Calculations on ZnRb2GeSe4 [I-42m, tetragonal] with BEEF-vdW (remark: without LO-TO splitting) yield a highest phonon wavenumber at q = 0 (without LO–TO splitting) of 262 1/cm.
With r²SCAN, we obtain for ZnCuAgGeTe4 [I-4, tetragonal] (+1.5% biaxial strain parallel to (001), zero out-of-plane strain) (remark: without LO-TO splitting) a highest phonon wavenumber at q = 0 (without LO–TO splitting) of 211 1/cm.